PBEsol run on SiPdGe in Pnma finished: density of states within about 0.4 eV of the Fermi energy = 0.266 states/eV per atom
HSE06 run on TiCu3Al8 in C222 finished: calculated bandgap = 0.00 eV
PBEsol run on BaMgAl3 in I-4m2 finished: density = 3.297 g/cm^3, average nearest-neighbour interatomic distance = 2.875 Å, lattice constant a = 4.571 Å, lattice constant c = 11.70 Å, average nearest-neighbor distance at the 16-coordinate Ba site = 3.602 Å
PET-MAD-S 1.6 (machine-learned potential) run on Ca2MoSeO8 in I-4 finished: average volume per atom = 12.7 Å^3/atom
r2SCAN run on Pt2Pd2GeSi3 in Pm finished: density = 10.32 g/cm^3, average nearest-neighbour interatomic distance = 2.442 Å, lattice constant a = 5.622 Å, length of lattice vector b = 3.575 Å, lattice constant c = 6.085 Å, conventional unit cell angle β = 90.08 degrees
PBEsol run on UMo2 in Cmcm finished: heat of formation = 0.32 eV atom⁻¹
r2SCAN run on Sc5Sb4S in Immm, -1.6% uniaxial strain along [010] finished: density of states within about 0.2 eV of the Fermi energy = 0.258 states/eV per atom, energy difference ΔE with respect to the unstrained lattice = 3.400 meV atom⁻¹, uniaxial stress σ (positive in tension) = -2.819 GPa
PET-OMat-S+D3(BJ) (machine-learned potential) run on n = 2 Ruddlesden–Popper Sr3Ti2O7, -1.5% biaxial strain in the (110) plane finished: energy difference ΔE with respect to the unstrained lattice = 5.675 meV atom⁻¹, average of the two in-plane principal stresses (tension taken as positive) = -4.809 GPa